Compound  Space group  Method  Result  experimental value
Sr2FeTaO6  P21/c  HSE  clamped-ion dielectric permittivity ε(∞) 4.51; real part of the refractive index 2.12; birefringence Δn 0.010; R (below Eg) 0.129; clamped-ion polarisability 16.1 Å³ per formula unit  -
ScWN3  R3c  r²SCAN  clamped-ion dielectric permittivity ε(∞) 11.3; ionic contribution to the dielectric constant 56.1; real part of the refractive index 3.36; birefringence Δn 0.515; R (below Eg) 0.293; clamped-ion polarisability 10.7 Å³ per formula unit  -
Ba2MoO5  I4mm, tetragonal  HSE  clamped-ion dielectric permittivity ε(∞) 3.29; real part of the refractive index 1.81; birefringence Δn 0.087; R (below Eg) 0.084; clamped-ion polarisability 15.2 Å³ per formula unit  -
ilmenite-type manganese titanate  -  HSE  clamped-ion dielectric permittivity ε(∞) 5.04; real part of the refractive index 2.25; birefringence Δn 0.173; R (below Eg) 0.147; clamped-ion polarisability 7.48 Å³ per formula unit  refractive index = 2.481 (pyrophanite, single crystal, at 589 nm, in the basal plane, relative to air), size of the birefringence = 0.27 (pyrophanite, at 589 nm)
thallium chloride  Cmcm, orthorhombic  HSE  clamped-ion dielectric permittivity ε(∞) 4.62; real part of the refractive index 2.15; birefringence Δn 0.143; R (below Eg) 0.133; clamped-ion polarisability 7.67 Å³ per formula unit  TlCl (Pm-3m): electronic permittivity = 5.1 (table mostly at 300 K), refractive index = 2.247 (at 589 nm, 298 K)
HfZr2Pt4Sb4  I-42m, tetragonal  r²SCAN  clamped-ion dielectric permittivity ε(∞) 15.7; ionic contribution to the dielectric constant 2.66; real part of the refractive index 3.96; birefringence Δn 0.058; R (below Eg) 0.357; clamped-ion polarisability 50.4 Å³ per formula unit  -
Nb2Ni3S8  Pbam, orthorhombic  r²SCAN  clamped-ion dielectric permittivity ε(∞) 14.0; ionic contribution to the dielectric constant 1.58; real part of the refractive index 3.74; birefringence Δn 0.608; R (below Eg) 0.335; clamped-ion polarisability 47.7 Å³ per formula unit  -
NaTiO(AsO4)  P2_1/c, monoclinic  r²SCAN  clamped-ion dielectric permittivity ε(∞) 3.85; ionic contribution to the dielectric constant 12.3; real part of the refractive index 1.96; birefringence Δn 0.193; R (below Eg) 0.106; clamped-ion polarisability 11.2 Å³ per formula unit  -
yttrium nitride  P6_3/mmc, hexagonal  HSE  clamped-ion dielectric permittivity ε(∞) 5.76; real part of the refractive index 2.40; birefringence Δn 0.193; R (below Eg) 0.169; clamped-ion polarisability 5.02 Å³ per formula unit  -
In2CrVO6  R3, rhombohedral  r2SCAN+U and HSE06  clamped-ion dielectric permittivity ε(∞) 4.71; ionic contribution to the dielectric constant 9.65; real part of the refractive index 2.17; birefringence Δn 0.069; R (below Eg) 0.136; clamped-ion polarisability 14.8 Å³ per formula unit  -
MgTa2N4  Cmcm  HSE  clamped-ion dielectric permittivity ε(∞) 9.20; real part of the refractive index 3.03; birefringence Δn 0.434; R (below Eg) 0.254; clamped-ion polarisability 13.6 Å³ per formula unit  -
Be2(BO3)(OH)  Pbca, orthorhombic  HSE  clamped-ion dielectric permittivity ε(∞) 2.50; real part of the refractive index 1.58; birefringence Δn 0.074; R (below Eg) 0.051; clamped-ion polarisability 5.22 Å³ per formula unit  refractive index = 1.591 (hambergite, at 589 nm, single tabulated index), size of the birefringence = 0.072 (hambergite, single crystal, at 589 nm, natural mineral)
Sr6Bi2O11  P1, triclinic  r²SCAN  clamped-ion dielectric permittivity ε(∞) 3.85; ionic contribution to the dielectric constant 9.06; real part of the refractive index 1.96; birefringence Δn 0.044; R (below Eg) 0.105; clamped-ion polarisability 36.0 Å³ per formula unit  -
Bi2Sn3Te6  R-3m  r2SCAN and r2SCAN+rVV10  clamped-ion dielectric permittivity ε(∞) 36.2; ionic contribution to the dielectric constant 255; real part of the refractive index 6.01; birefringence Δn 0.950; R (below Eg) 0.511; clamped-ion polarisability 80.3 Å³ per formula unit  -
Cu2Sc2O5  Pna2_1, orthorhombic  r2SCAN and HSE06  clamped-ion dielectric permittivity ε(∞) 4.34; ionic contribution to the dielectric constant 10.2; real part of the refractive index 2.08; birefringence Δn 0.091; R (below Eg) 0.124; clamped-ion polarisability 12.7 Å³ per formula unit  -
CaAu2SiTe4  I222, orthorhombic  r2SCAN and r2SCAN+rVV10  clamped-ion dielectric permittivity ε(∞) 8.70; real part of the refractive index 2.95; birefringence Δn 0.570; R (below Eg) 0.244; clamped-ion polarisability 42.1 Å³ per formula unit; ωLO,max 357 cm-1  -
GaCr(BO3)2  R-3, rhombohedral  HSE  clamped-ion dielectric permittivity ε(∞) 3.70; real part of the refractive index 1.92; birefringence Δn 0.101; R (below Eg) 0.100; clamped-ion polarisability 9.75 Å³ per formula unit  -
CsSbS2  P2_1/c, monoclinic  HSE  clamped-ion dielectric permittivity ε(∞) 5.08; real part of the refractive index 2.25; birefringence Δn 0.416; R (below Eg) 0.148; clamped-ion polarisability 17.7 Å³ per formula unit  -
CaMg2WN4  Pmn2_1, orthorhombic  HSE  clamped-ion dielectric permittivity ε(∞) 4.48; real part of the refractive index 2.12; birefringence Δn 0.051; R (below Eg) 0.128; clamped-ion polarisability 14.4 Å³ per formula unit  -
Ag2BeSnS4  I-42m, tetragonal  HSE  clamped-ion dielectric permittivity ε(∞) 5.97; real part of the refractive index 2.44; birefringence Δn 0.062; R (below Eg) 0.176; clamped-ion polarisability 25.2 Å³ per formula unit  -
In2AsP  P-4m2, tetragonal  r2SCAN and r2SCAN+rVV10  clamped-ion dielectric permittivity ε(∞) 11.0; ionic contribution to the dielectric constant 2.90; real part of the refractive index 3.32; birefringence Δn 0.007; R (below Eg) 0.289; clamped-ion polarisability 19.7 Å³ per formula unit  -
MnNbO3  P-1  r2SCAN+U and HSE06  clamped-ion dielectric permittivity ε(∞) 5.58; ionic contribution to the dielectric constant 11.4; real part of the refractive index 2.36; birefringence Δn 0.412; R (below Eg) 0.164; clamped-ion polarisability 8.48 Å³ per formula unit  -
N2TeSe2  C2/m, monoclinic  HSE  clamped-ion dielectric permittivity ε(∞) 10.9; real part of the refractive index 3.31; birefringence Δn 2.085; R (below Eg) 0.287; clamped-ion polarisability 23.7 Å³ per formula unit  -
zircon-type lutetium orthovanadate  -  r²SCAN  clamped-ion dielectric permittivity ε(∞) 4.14; ionic contribution to the dielectric constant 7.47; real part of the refractive index 2.03; birefringence Δn 0.179; R (below Eg) 0.116; clamped-ion polarisability 9.34 Å³ per formula unit  -